Simulation summary

Within B3LYP-D4/C-PCM, the second transition state in the aqueous cleavage of the Ge-Ge bond of GeH(GeH3)F-GeH3 (a cluster model of germanium) by F⁻ (3 further explicit waters, etchant at 1 mol/L, associative path; at this point: Ge-O forms and Ge-Ge breaks) is found to have a Ge-Ge distance (bond to the leaving group) of 3.339 Å, a magnitude of the imaginary frequency of 46 cm-1, a Ge-O distance (forming bond) of 2.874 Å and an angle between the forming bond and the bond to the leaving group of 107 degrees. the gas-phase reaction WEtF5 → WF5 + Et was studied in CCSD(T)//PBE0-D3(BJ), where its bond dissociation enthalpy at 298 K equals 194.8 kJ/mol. Within r2SCAN, an In atom (bonded to 5 O; 3.74 Å from the defect) at an O vacancy (charge 0; the missing O was bonded to 1 In, 1 Ga and 2 Zn; nearest metals Ga at 1.5 Å, Zn at 1.5 Å, In at 2.2 Å, Zn at 2.5 Å and Zn at 3.6 Å) in InGaZnO$_{4}$ quenched into the amorphous state at 3 K ps⁻¹ (remark: such values missed their lab check, which had only other elements; a learned potential made the glass) is found to have a quadrupole coupling C_Q of ¹¹⁵In of 344 MHz and a field-gradient asymmetry η of 0.70. a free pair of neutral arsenic and cadmium atoms (lowest state found, referenced to the free atoms) was studied in scalar-relativistic ωB97M-V (remark: not checked against measurements), where its interaction energy (2.2 Å apart) equals 0.701 eV, its interaction energy (2.4 Å apart) equals 0.077 eV and its interaction energy (2.6 Å apart) equals -0.171 eV. cyclo[CH2CH2CHCHCH] adsorbed on Ru(0001) was studied in rev-vdW-DF2, where its shortest bond from adsorbate C to surface Ru equals 2.15 Å, its shortest bond from adsorbate H to surface Ru equals 2.00 Å, its longest C-C bond length within the adsorbate equals 1.54 Å and its C-H bond length within the adsorbate equals 1.14 Å. A gain peak (mostly the Si-H stretch of SiH bonded to three Si) in the infrared difference spectrum (after less before, reacting groups only, field normal to the surface, 20 cm-1 line width) of the step Si-H* + RuCp2 → Si-Ru(C5H5)* + CpH on 2×1-reconstructed (100) face of silicon with one hydrogen atom chemisorbed on every dimer atom (cell covering 1.2 square nanometres) was studied in r2SCAN+rVV10 (remark: not checked against measurements; this method's intensities are noisy on Si and Ge, and weak ones by twofold or more; the product may have lower forms), where its infrared intensity gained (per cell, as that of one line of the same height) equals 24 km/mol. The reaction Al(CH3)2* + F* + Al(CH3)3(g) → Al(CH3)3* + AlF(CH3)2(g) at a top Al atom (originally bonded to 3 F and 3 O) on fluorinated α-Al$_{2}$O$_{3}$(0001) with 10.2 F/nm² (after surface restructuring, in a cell of 1.37 nm²) was studied in RPBE//r2SCAN+rVV10 (remark: not checked against measurements; a state may be metastable; the starting site has a lower form; the surface has many rebuilt forms, and lower ones may exist), where its reaction energy of the ligand's uptake equals 0.04 eV. the reaction Ti(CH3CH(CH2)CH3)(N(CH3)2)2Cl* → Ti(CH3C(CH2)CH3)(N(CH3)2)2Cl* + H* on Al-terminated Al3Ti(110) was studied in harmonic transition-state theory on RPBE//rev-vdW-DF2 (remark: further bonds break past the saddle), where its log10 of the forward rate constant in s⁻¹ (200 °C) equals 3.1, its log10 of the forward rate constant in s⁻¹ (300 °C) equals 5.0, its log10 of the forward rate constant in s⁻¹ (400 °C) equals 6.3 and its log10 of the backward rate constant in s⁻¹ (300 °C, per site at unit coverages) equals 9.6. Within r2SCAN, an O atom (neighbours Zn at 1.88 Å (which has 4 O), In at 2.06 Å (3 O), In at 2.14 Å (5 O); 2.91 Å from the defect) at an O vacancy holding one H (charge 0; as H on metal; the missing O was bonded to 2 In and 2 Zn; nearest metals In at 1.9 Å, In at 2.2 Å, Zn at 2.3 Å, Zn at 2.5 Å and In at 3.5 Å) in amorphous In-Ga-Zn-O (In:Ga:Zn = 1:1:4) (remark: not checked against measurements; a learned potential made the glass; it may ionize in a larger cell; this form is never the stable one in HSE06) is found to have an isotropic ¹⁷O hyperfine coupling of -62.3 MHz, a principal ¹⁷O hyperfine value (smallest in size) of -50.1 MHz, a principal ¹⁷O hyperfine value (middle in size) of -50.4 MHz and a principal ¹⁷O hyperfine value (largest in size) of -86.3 MHz. Within rev-vdW-DF2, cyclo[BBB] adsorbed on Ir(211) (remark: this method missed its lab check; some starts fell apart, so it may be short-lived) is found to have a formation energy (against BH3(g) and H2(g)) of -3.88 eV. the gas-phase EI fragmentation pathway InH$_{2}$Br + e⁻ → InH$_{2}$ + Br⁺ + 2e⁻ was studied in r2SCAN-D4//ωB97X-D3(BJ) (remark: not checked against measurements), where its thermochemical threshold energy at 0 K equals 15.49 eV. Within optB88-vdW//PBE0-D3(BJ), the gas-phase reaction CHF3 → CF3 + H (remark: not checked against measurements) is found to have a reaction enthalpy at 298 K of 430.6 kJ/mol. Within r2SCAN, a Zn atom (bonded to 4 O; to 5 O without the defect; 2.32 Å from the defect) at an O vacancy (charge +2; the missing O was bonded to 2 In, 1 Ga and 1 Zn; nearest metals In at 2.0 Å, Zn at 2.3 Å, Ga at 2.3 Å, In at 2.7 Å and In at 3.4 Å) in amorphous In-Ga-Zn-O (In:Ga:Zn = 4:2:3) (remark: not checked against measurements; a learned potential made the glass; the structure isn't a minimum in HSE06; without the cell's charged background, about 0.2 eV higher per unit of positive charge; with the core hole its sign may differ) is found to have an initial-state Zn 1s binding-energy shift (relative to its element's mean in the defect-free film) of 0.45 eV and an initial-state Zn 1s binding-energy shift (relative to the same atom without the defect) of 0.44 eV. Within harmonic transition-state theory on r2SCAN+rVV10//rev-vdW-DF2, SiIOH(ads) → OH(ads) + SiI(ads) on Si-terminated t-WSi$_{2}$(112) (remark: the same calculation in rev-vdW-DF2 missed its lab check on barriers) is found to have a log10 of the forward rate constant in s⁻¹ (200 °C) of 7.7, a log10 of the forward rate constant in s⁻¹ (300 °C) of 8.5, a log10 of the forward rate constant in s⁻¹ (400 °C) of 9.1 and a log10 of the backward rate constant in s⁻¹ (300 °C, per site at unit coverages) of 5.9. Within LAK on r2SCAN geometries, an O atom (neighbours Ga at 1.91 Å (which has 4 O), Ga at 1.98 Å (5 O), In at 2.27 Å (6 O), In at 2.40 Å (3 O); 2.51 Å from the defect) at an O vacancy holding one H (charge -1; as H on metal; the missing O was bonded to 2 In and 1 Ga; nearest metals In at 1.4 Å, In at 1.9 Å, Ga at 2.2 Å, In at 3.4 Å and In at 3.4 Å) in amorphous oxide of In and Ga in the atomic ratio 2:1 (remark: such values missed their lab check; a learned potential made the glass; metals trap two of the electrons, and in HSE06 such forms are almost never as stable as charge +1) is found to have a quadrupole coupling C_Q of ¹⁷O of -4.26 MHz and a field-gradient asymmetry η of 0.58. Within r2SCAN, an In atom (bonded to 6 O; 3.79 Å from the defect) at an O vacancy (charge 0; the missing O was bonded to 4 In; nearest metals In at 1.6 Å, In at 1.8 Å, In at 2.4 Å, In at 2.5 Å and In at 3.7 Å) in In$_{2}$O$_{3}$ in the amorphous phase (remark: not checked against measurements; a learned potential made the glass; with the core hole its sign may differ) is found to have an initial-state In 1s binding-energy shift (relative to its element's mean in the defect-free film) of 0.05 eV and an initial-state In 1s binding-energy shift (relative to the same atom without the defect) of 0.06 eV. Within ωB97X-D3(BJ), gaseous Ti(NEt2)2⁻ (doublet, anion of: bis(diethylamido)titanium) is found to have a zero-point energy of 7.500 eV. W diffusion by exchange with a vacancy in NbC (Fm$\bar{3}$m, No. 225) (Nb-site substitutional–vacancy pair, vacancy also on the Nb site) was studied in r2SCAN (remark: this method missed its lab check), where its activation energy of diffusion at a fixed vacancy concentration equals 4.41 eV. The W interstitial in ZnSe was studied in HSE06 (remark: a lower state may be missing; spin-orbit coupling matters here, and is left out; less sure for a partly filled d or f shell; the host's gap may be too narrow; this method missed its lab check), where its transition level above valence band (+3/+2) equals 0.81 eV, its transition level below conduction band (+3/+2) equals 1.61 eV, its transition level above valence band (+2/+1) equals 1.55 eV, its transition level below conduction band (+2/+1) equals 0.87 eV, its transition level above valence band (+1/0) equals 2.28 eV and its transition level below conduction band (+1/0) equals 0.14 eV. Within HSE06, Si-site Sb in β-Si$_{3}$N$_{4}$ (spin-polarized, total moment 1 μB at charge state 0 and 0 μB at charge state -1, not the lowest-energy structure but a metastable one at charge state -1) (remark: one charge is never the lowest (negative U); such values missed their lab check) is found to have an emission width at 0 K (electron capture at charge 0) of 0.53 eV and an emission width at 0 K (hole capture at charge -1) of 0.56 eV. atomic O on the ferromagnetic Ni(111) surface (2.1 × 10¹⁴ O atoms/cm², lowest-energy position) was studied in rev-vdW-DF2, where its vibrational frequency of O in the fixed host (lowest of three modes) equals 399 cm⁻¹, its vibrational frequency of O in the fixed host (middle of three modes) equals 400 cm⁻¹ and its vibrational frequency of O in the fixed host (highest of three modes) equals 490 cm⁻¹. the gas-phase reaction Al(CH3CH(CH2)CH3)2(MeCp) → Al(CH3CH(CH2)CH3)2 + MeCp was studied in a collision-limit estimate on PBE0-D3(BJ) with Lindemann falloff (remark: not checked against measurements), where its log10 of an upper bound on the rate constant in s⁻¹ (300 °C, in 100 Pa of N2) equals -8.9. Within B3LYP-D4/C-PCM, the aqueous cleavage of the Si-Si bond of SiH2(OH)-SiH2CH3 (a cluster model of carbon-doped silicon) by water (adduct-free direct route in pure H₂O, 3 explicit waters in addition to the reactants) (remark: this method missed its lab check) is found to have a Gibbs energy rise at 25 °C (between the two points that set ωB97M-V's barrier) of 142.3 kJ/mol. Within r2SCAN with semicore states, a Zn atom (bonded to 4 O at 1.97 to 2.10 Å) in amorphous oxide of In and Zn in the atomic ratio 1:3 (pristine, quenched model 3) (remark: such values missed their lab check; a learned potential made the glass) is found to have a quadrupole coupling C_Q of ⁶⁷Zn of 16.4 MHz.